Calculations on monoclinic Cd2B2O5 (space group C2, No. 5) with r2SCAN meta-GGA yield a net magnetization of 0.00 Bohr magnetons per atom.